First-principles data

Crystal; Space group; Method; Remark; Result
BiCuSnS4; Imma, #74; r2SCAN with spin–orbit coupling; The undoped crystal's own electrons and holes change the coefficient by 10 μV/K or more up to 10²⁰ per cm³ at 300 K, up to 10²⁰ at 600 K and up to 10²¹ at 900 K, and the second set's often at heavier doping and lower temperature too. Those values, of which some even have their sign reversed, hang on the overlap, and on giving electrons and holes the same relaxation time. r2SCAN can close a real gap. HSE06 gives these bands a gap of 0.29 eV; "S_a (undoped, 300 K) -37 μV/K; S_a (undoped, 600 K) -44 μV/K; S_a (undoped, 900 K) -61 μV/K; thermoelectric power of the undoped crystal parallel to the b axis at room temperature 26 μV/K; thermoelectric power of the undoped crystal parallel to the b axis at 600 K -7 μV/K; thermoelectric power of the undoped crystal parallel to the b axis at 900 K -30 μV/K"
K2SiAs2; Ibam, #72; HSE06 with spin–orbit coupling; -; "S_a (undoped, 900 K) -964 μV/K; thermoelectric power of the undoped crystal parallel to the b axis at 900 K -401 μV/K; undoped thermopower at 900 K with ∇T along c 34 μV/K"